Crystal, Space group, Method, Result
NbRu3Si2, P4/mmm, DFT (r2SCAN), B0 269 GPa
Ag3Au, No. 59, DFT (r2SCAN), silver 4d density of states at the Fermi energy per eV per silver atom 0.041; gold 5d density of states at the Fermi energy per eV per gold atom 0.061
CaLa2GaN, P4/mmm, r2SCAN+rVV10, EFG Vzz (N) 1.65 ×10²¹ V/m²; electric field gradient asymmetry η at the nitrogen nucleus 0.00; modulus of the nitrogen nuclear quadrupole coupling e²Qq/h 0.818 MHz; max. NQR freq. (N) 0.613 MHz
bismuth sulfate, No. 148, DFT (r2SCAN), ⟨V_Bader⟩(Bi) 18.3 Å³; ⟨V_Bader⟩(S) 3.5 Å³; ⟨V_Bader⟩(O) 17.2 Å³
orthorhombic manganese phosphide, No. 62, DFT (r2SCAN), bare conduction-electron plasma energy Ep 2.57 eV; lowest plasmon energy ħω_pl 22.10 eV; solar absorptivity of the opaque material 49 %; visible light transmittance of a 10 nm film 24 %; average interband dielectric loss factor ε″ over the 800–2500 nm band 30
GdH6Ir, No. 166, DFT (r2SCAN), electron eff. mass (ab plane) 7.1 m_0; electron effective mass me* along the c direction 10 m_0
Br2Cl6Pb3V, No. 12, hybrid DFT (HSE06), calculated band gap Eg 2.6 eV
In5NbRu6, No. 65, DFT (r2SCAN), ⟨V_Bader⟩(Nb) 12.9 Å³; ⟨V_Bader⟩(Ru) 17.9 Å³; ⟨V_Bader⟩(In) 14.9 Å³